DFT results

wurtzite aluminum nitride by GW (G0W0 from r2SCAN) → computed widest gap near the Fermi level 6.062 eV, computed gap between filled and empty levels 6.062 eV; vs lab value: band gap = 6.28 eV (hexagonal, 0 K)
monoclinic InGa2BAs4 (010) surface [Cm, monoclinic], 5.9 Å thick by r²SCAN → electron affinity 4.9 eV
SrAu6Ga4 [P-6m2] by GGA-PBEsol → density of states within about 0.4 eV of the Fermi level 0.336 states/eV per atom
orthorhombic ScAl2Te4 [Imma, orthorhombic] by GGA-PBEsol → formation energy -0.6 eV per atom